Simulation summary

With DFT-PBE, we obtain for orthorhombic TiHf$_{2}$O$_{6}$ [Immm] an E$_{form}$ of -3.22 eV per atom.
With PET-MAD-S 1.6+D3(BJ) (machine-learned potential), we obtain for tetragonal Hg$_{7}$S$_{5}$Se$_{2}$ [I$\bar{4}$m2] a G$_{VRH}$ of 11.49 GPa, an isotropic Young's modulus in the Voigt–Reuss–Hill (VRH) scheme of 32.21 GPa, an elastic modulus C$_{11}$ of 75.76 GPa, an elastic modulus C$_{12}$ of 37.26 GPa, an elastic modulus C$_{13}$ of 50.69 GPa and an elastic modulus C$_{33}$ of 61.64 GPa.